We ran PET-OMat-S (machine-learned potential) on Zn3Au (space group I4/mmm, tetragonal) and found that its shear modulus (Hill average) is 18.32 GPa, its Young's modulus (Hill average) is 51.56 GPa, its elastic constant C11 is 114.1 GPa, its elastic constant C12 is 84.27 GPa, its elastic constant C13 is 80.20 GPa and its elastic constant C33 is 119.3 GPa.
We ran r2SCAN on W2Pt2AlCu (space group P4mm) (1 + 1 superlattice) and found that its volume is 15 Å³ per atom.
We ran MACE-MPA-0 (machine-learned potential) on MnCo2 (space group Fd-3m) and found that its energy of formation is 0.0 eV per atom.
We ran HSE06 on Mg2PbSnSe2Te2 (space group P3m1, trigonal) (1/1 SL) and found that its theoretical band gap is 1.5 eV.
When Cu2La2Ba2Se3S3 (space group Pm, monoclinic) (1/1 SL) is calculated with HSE06, the theoretical band gap is 1.7 eV.
When CuLiSr2P2 (space group Pmm2, orthorhombic) (2/2 SL) is calculated with HSE12, the bulk modulus is 56 GPa.
We ran r2SCAN on Fe2Co2Ni3Pd3 (space group Pc) (2 + 2 superlattice) and found that its net moment is 1.3 μB per atom.
When Mo2AsP (space group Pmm2, orthorhombic) (1/1 SL) is calculated with PBEsol, the bulk modulus is 217 GPa.
We ran HSE12s on AlGa2Ni2 (space group P-3m1, trigonal) and found that its volume is 13 Å³ per atom.
We ran HSE06 on Ba2CuAgSb2 (space group P-3m1) (2 + 2 superlattice) and found that its hole mass (harmonic mean over directions) is 0.124 m_e.
We ran r2SCAN on MnFeAl4 (space group P4/mmm) (remark: doubtful) and found that its energy of formation is -0.2 eV per atom.
When ZrPtSi2 (space group Cmcm) is calculated with r²SCAN+SOC, the volume is 16 Å³ per atom.